Computed values

According to rev-vdW-DF2, c-CH(SiH)CHCHCHCH on CoSi(100) with mixed Co/Si termination has a minimum bond length from adsorbed-species silicon to surface cobalt of 2.29 Å, a shortest adsorbate-surface Si-Si bond length of 2.44 Å, a minimum bond length from adsorbed-species hydrogen to surface cobalt of 1.65 Å, a minimum bond length from adsorbed-species carbon to surface cobalt of 2.02 Å, a minimum bond length from adsorbed-species carbon to surface silicon of 1.96 Å and a Si–H bond length in the adsorbate of 1.71 Å.
According to rev-vdW-DF2, adsorbed SiHCH3 on Si-terminated CoSi2(111) has a minimum bond length from adsorbed-species silicon to surface cobalt of 2.29 Å, a shortest adsorbate-surface Si-Si bond length of 2.40 Å, a C–H bond length in the adsorbate of 1.10 Å, a C–Si bond length in the adsorbate of 1.88 Å and a Si–H bond length in the adsorbate of 1.50 Å.
At the r2SCAN+rVV10 level, SiH4 adsorbed on bare Co(0001) (coverage 1.19 per nm², reacted: split into SiH3 (on Co) and H (on Co), 1 Si-H bond opened) shows a min. d(Si–Co), adsorbate Si to surface Co of 2.25 Å and a min. d(H–Co), adsorbate H to surface Co of 1.63 Å.